First-principles data

Formula  Space group  Case  Functional  Remark  Result
Sr4GeTeI2  No. 10  neutral Te_{Sr} center (next to 2 Ge, 3 I and 1 Te), 32-atom cell, from the pure elements  DFT (LDA)  doubtful: it includes the strain energy of another functional's geometry  formation enthalpy 0.8 eV
BaPbI  No. 166  -  rev-vdW-DF2  -  formation energy -1.3 eV atom⁻¹
Y8CTe3S3  R-3m  Se substituting for S, 1 in 6  r2SCAN+SOC  -  average DOS within approximately ±0.4 eV of the Fermi level 0.427 states/eV per atom
RuIn2  P4/mmm  neutral Ru-on-In antisite, 24-atom cell  DFT-PBEsol  -  average DOS within approximately ±0.4 eV of the Fermi level 0.625 states/eV per atom
InBi2Te4  No. 166  -  r2SCAN+D3(BJ)  -  unit cell dimension a 4.374 Å; cell parameter along the c axis 42.07 Å
In4P3As  No. 160  (11-20) face, 6.3 Å film  MACE-MPA-0+D3(BJ) (machine-learned potential)  -  surface energy σ 0.7 J/m²
CeOsSi3  No. 107  (100) face, 6.2 Å film  DFT-HSE06  -  theoretical electronic band gap 0.0 eV
TiTaCo5Pt  No. 25  vanadium at the tantalum position, 1 in 4  DFT-r2SCAN  -  unit cell dimension a 3.595 Å; b lattice parameter 3.642 Å; cell parameter along the c axis 7.283 Å; average bond length at the dopant site (12 nearest neighbors) 2.528 Å; relative change in mean atomic volume -1.129 %